Calculated properties

formula; symmetry; case; functional; remark; result
InGaZnO4 in the amorphous phase; -; "O atom (of a hydroxyl; neighbours In at 2.15 Å (which has 6 O), In at 2.25 Å (6 O), In at 2.51 Å (6 O); H at 0.991 Å; 0.99 Å from the defect) at interstitial H (charge +1; as a hydroxyl; nearest metals In at 2.5 Å, In at 2.7 Å, Ga at 2.7 Å, Ga at 2.9 Å and In at 3.1 Å)"; HSE06 on r2SCAN geometries; "such values missed their lab check; a learned potential made the glass"; "¹⁷O NMR quadrupolar coupling parameter C_Q -4.69 MHz; electric-field-gradient (EFG) asymmetry η 0.60"
α-quartz silica; P3_221; Os_Si center, net spin 2 μB at charge 0 and 3 μB at charge -1, in a metastable form at charge 0; DD-r2SCAN; "a lower electronic state was found; such values missed their lab check"; "vertical emission energy for recombination of a conduction band electron with the defect in charge state 0 3.06 eV; vertical optical transition energy for electron ionization at q = -1 6.06 eV; vertical PL energy, valence band hole captured by the defect at q = -1 4.52 eV; vertical valence-band-to-defect transition energy, initial charge 0 7.52 eV"